W3S5Se [#8], +3% (001) biaxial strain
functional: PBE+D3(BJ)
remark: doubtful
εs: 12.7

AlPS4 (aluminium thiophosphate) [#112]
functional: PBE+D3(BJ)
εs: 6.2

B1 lithium chloride
functional: DFT-PBEsol
εs: 11.4
experimental value: static permittivity 12 (NaCl type, infrared reflectivity oscillator fit)

ordered Mg2Sn0.5Si0.5O4 [#156]
functional: DFT-PBEsol
εs: 10.8